crystal, space group, case, method, remark, result
Zr5Al3, #193, -, r2SCAN+rVV10, -, degree of elongation of the equilibrium particle shape 1; equilibrium morphology flatness 1.077; Wulff area fraction of the main facet family 39 %; weighted surface energy γ̄ (Wulff shape) 1.97 J/m²; energy of formation for a particle 5 nanometres in size -0.073 eV per atom; sphericity of the equilibrium crystal shape 0.98
Pd2Cu, Immm, -, r2SCAN, -, ρ 11.00 g/cm3; energy relative to competing phases 24 meV per atom; cohesive energy of the solid 4.09 eV per atom; total DOS at the Fermi energy 1.00 per eV per atom
Ti4TaC4(001) slab, #87, -, r2SCAN, "on (001), N next to Ta, H to C", r2SCAN final-state (FS) energy of NH3 split into neighbouring adsorbates -1.00 eV
NdCu4Ag, #216, -, r2SCAN, -, shear modulus G 37 GPa; modulus of elasticity 100 GPa
MgAl2Se2S2, #166, -, r2SCAN, -, formation energy per atom -1.2 eV per atom
Ag4SnTe5, #87, -, r2SCAN+rVV10, -, bulk modulus K 65 GPa
CuCd2InS4, #82, elements: metals, r2SCAN, -, lowest E_f (antisite pair) 0.28 eV
Pr2Sn2O7 pyrochlore, -, -, r2SCAN, no self-trapped carrier was found, self-trapping energy E_ST for electrons 0.00 eV
Zr3N2, #167, -, r2SCAN, -, H adsorption energy (r2SCAN) -1.16 eV
Bi8CuGa16S31, #1, -, HSE06, -, calculated E_g 0.9 eV
Zn2TaN3, #36, -, derived from a search for surface states (r2SCAN), -, surface-to-bulk band gap ratio (semilocal DFT) 97 %
ordered Sr0.5Ca0.5N, #12, -, "r2SCAN, harmonic", -, "softest optical mode frequency at the Γ point (r2SCAN, negative for an unstable mode) 115 cm⁻¹; max. phonon frequency at q = 0 (r2SCAN, without NAC) 1498 cm⁻¹; min. cell-doubling phonon freq. (r2SCAN, imaginary as negative) 51 cm⁻¹; r2SCAN imaginary soft-mode frequency (most negative value, 0 if none) 0 cm⁻¹; max. phonon freq. (r2SCAN) 1498 cm⁻¹; average phonon frequency (r2SCAN) 289 cm⁻¹"
La5PtSe4, I4/mmm, -, HSE06, -, calculated E_g 0.0 eV
BaPdTl, #57, -, r2SCAN, -, volume per atom 29 Å³ per atom
TaCoGe, #62, -, r2SCAN, -, shear modulus G 116 GPa; modulus of elasticity 299 GPa
Y4C5, #55, -, r2SCAN+rVV10, -, γ (most stable face and termination) 1.01 J/m²; work function Φ for the most stable facet and termination 3.38 eV
NaSrFeF6, P212121, -, PBEsol, -, ρ 3.58 g/cm3; energy relative to competing phases 4 meV per atom
Mg3Ga2Se6, C2, -, r2SCAN+rVV10, -, net magnetic moment μ 0.0 μ_B/atom
Cr3CN(131) slab, #63, -, r2SCAN, -, surface energy 2.0 J/m²
Rh2As, Pnma, (001) surface, r2SCAN, -, surface energy 1.5 J/m²
DyInO3(11-20) slab, #185, -, r2SCAN, 4f levels left out, ionisation energy 6.0 eV
MgGa2GeN4(103) slab, #121, -, r2SCAN, -, surface energy 2.3 J/m²
Lu15Bi16ReO48, P1, (011) surface, r2SCAN, perhaps lowered by a distortion, surface energy 0.7 J/m²
Ge11CN16(10-2) slab, #6, -, r2SCAN, may be polar, surface energy 1.4 J/m²
Zr5SiSb3, #193, -, r2SCAN, -, volume per atom 21 Å³ per atom
BiIn7Se20(10-1) slab, #8, -, r2SCAN+rVV10, perhaps lowered by a distortion, surface energy 0.2 J/m²
Cu2Al2Te3Se, #5, face: (1 0 1), a search for surface states (r2SCAN+rVV10), -, calculated portion of the bandgap spanned by surface states 0.70 eV; calculated in-gap extent of occupied surface states above the bulk VBM 0.03 eV; calculated energy depth to which empty surface states extend into the bandgap 0.66 eV
CsPb2I5, I4/mcm, (213) surface, r2SCAN+rVV10, -, surface energy 0.2 J/m²
MnGa2, #123, -, r2SCAN, -, shear modulus G 47 GPa; modulus of elasticity 116 GPa
Cr4Re(001) slab, #87, -, r2SCAN, -, surface energy 2.7 J/m²
AgGa5S8, #111, -, HSE06, -, formation energy per atom -0.7 eV per atom
Th2NiRu, #225, -, r2SCAN, -, volume per atom 22 Å³ per atom